Simulation summary

Crystal & Functional & Smallest bond length between Hf of the adsorbate and N of the surface [Å] & Minimum Hf-Hf bond length between adsorbate and surface [Å] & Smallest bond length between I of the adsorbate and Hf of the surface [Å] & d(Hf–I) in the adsorbate [Å] & d(Hf–N) in the adsorbate [Å] & d(N–H) in the adsorbate [Å] \\
\hline
Hf(NH$_{3}$)I on Hf/N-terminated HfN(100) & rev-vdW-DF2 & 2.10 & 3.07 & 3.06 & 2.90 & 2.37 & 1.03 \\